## hexagonal La$_2$O$_3$ [P$\bar{3}$m1]
r²SCAN results
calculated lowest direct band-gap energy E$_{dir}$: 4.345 eV
measured: La2O3 (C-form, Ia-3): optical gap = 5.6 eV (film, onset of strong absorption, UV absorption edge)

## ScAlO3 [C2/m]
RPBE results
calculated lowest direct band-gap energy E$_{dir}$: 4.071 eV

## orthorhombic WMoSSe$_3$ [Pmn2$_1$], two-dimensional (2D) nanosheet, 4 layers thick
HSE06@PBE results
calculated lowest direct band-gap energy E$_{dir}$: 1.216 eV

## trigonal Cu$_2$GaAlO$_4$ [P$\bar{3}$m1]
GGA-PBE results
calculated lowest direct band-gap energy E$_{dir}$: 2.228 eV